Simulation summary

Crystal & Space group & Method & Result \\
\hline
orthorhombic Ga$_2$Au$_3$Ag$_3$ & Cmcm, no. 63 & r2SCAN meta-GGA & electrons per atom (filled shells, Ag 4d) 9.8; band centre from the Fermi level (filled shells, Ag 4d) -4.77 eV; electrons per atom (filled shells, Au 5d) 9.7; band centre from the Fermi level (filled shells, Au 5d) -4.90 eV; electrons per atom (filled shells, Ga 4s) 1.4; band centre from the Fermi level (filled shells, Ga 4s) -6.63 eV \\
V4AlSn & Cmmm & r2SCAN meta-GGA & permittivity at 633 nm (ε1) 15; permittivity at 633 nm (ε2) 25 \\
BaPt5Ga2 & Immm & r2SCAN meta-GGA & interband ε2 (3 eV) 13; interband ε2 (5 eV) 5.3 \\
Ta2Nb2Tc & I4/mmm & r2SCAN meta-GGA & states at the Fermi level per eV per atom of its element (Ta 5d) 0.49; states at the Fermi level per eV per atom of its element (Nb 4d) 0.82; states at the Fermi level per eV per atom of its element (Tc 4d) 0.34 \\
triclinic VMnMg$_2$O$_6$ & P1, no. 1 & r²SCAN+U & magnetisation 0.47 T \\
Rb3AcNp2Te6 & C2/m & r²SCAN+rVV10 & other spins edge below the valence band top 0.91 eV; other spins edge above the conduction band bottom 0.30 eV \\
monoclinic Co$_2$Ca$_2$CP$_2$ & C2/m, no. 12 & HSE06 hybrid DFT & calculated band gap 0.00 eV \\
orthorhombic MoW$_2$Ta & Pmmm, no. 47 & r2SCAN meta-GGA & plasma frequency 6.76 eV; rms Fermi velocity 8.81 ×10⁵ m/s; resistivity times mean free path 10.4 ×10⁻¹⁶ Ω m²; lowest plasma frequency 6.61 eV; highest plasma frequency 6.90 eV; resistivity times mean free path along best axis 10.1 ×10⁻¹⁶ Ω m² \\
hexagonal CuK$_4$RbAs$_2$ & P6$_3$/mmc, no. 194 & r²SCAN+rVV10 & electrons per atom (filled shells, Rb 4p) 6.0; band centre from the valence band top (filled shells, Rb 4p) -12.41 eV; electrons per atom (filled shells, K 3p) 6.0; band centre from the valence band top (filled shells, K 3p) -14.94 eV; electrons per atom (filled shells, Cu 3d) 9.8; band centre from the valence band top (filled shells, Cu 3d) -2.02 eV \\
hexagonal Sn$_3$NiZr$_5$ & P6$_3$/mcm, no. 193 & r2SCAN meta-GGA & colour CIELAB (L*) 75; colour CIELAB (a*) -3; colour CIELAB (b*) 2; colour CIELAB (C*) 3 \\
PdPtAl3 & P3m1 & r2SCAN meta-GGA & reflectance (450 nm) 40 %; reflectance (550 nm) 53 %; reflectance (633 nm) 46 %; reflectance (650 nm) 45 % \\
SrSi(BO3)2 & R-3 & r2SCAN meta-GGA & hole mass (in the ab plane) 2.3 m_e; hole mass (along c) 6.9 m_e \\